DFT results

Task: estimate the rev-vdW-DF2 result for GeGa₂Te₄ (R-3m) (biaxially strained by +0.8% in the (0001) plane).
Answer: lattice constant a 4.125 Å, lattice parameter c 39.02 Å, mass per unit volume 6.261 g cm⁻³, mean nearest-neighbour (NN) spacing 2.824 Å, minimum first-shell distance around Ge 2.922 Å and distance from germanium to the furthest atom in its first coordination sphere 2.922 Å

Task: estimate the PBE result for BaCu2PBr (I4mm) (+1% biaxial strain in the (001) plane).
Answer: lattice constant a 4.188 Å, lattice parameter c 14.42 Å, mass per unit volume 4.928 g cm⁻³, mean nearest-neighbour (NN) spacing 2.717 Å, minimum first-shell distance around P 2.237 Å and distance from phosphorus to the furthest atom in its first coordination sphere 2.237 Å

Q: What does PBEsol give for Sr₂ZrTiO₆ (P4/mcc) (biaxially strained by +2% in the (001) plane)?
A: The lattice constant a is 5.718 Å, the lattice parameter c is 8.053 Å, the mass per unit volume is 5.176 g cm⁻³, the mean nearest-neighbour (NN) spacing is 2.123 Å, the minimum first-shell distance around Sr is 2.639 Å and the distance from strontium to the furthest atom in its first coordination sphere is 3.087 Å.

Task: estimate the PBE result for PtNi₃SiGe₃ (Pm) (under uniaxial strain of -2.4% in the [001] direction).
Answer: lattice constant a 5.454 Å, b-axis lattice constant 3.556 Å, lattice parameter c 5.792 Å, mass per unit volume 9.122 g cm⁻³, mean nearest-neighbour (NN) spacing 2.376 Å and minimum first-shell distance around Pt 2.456 Å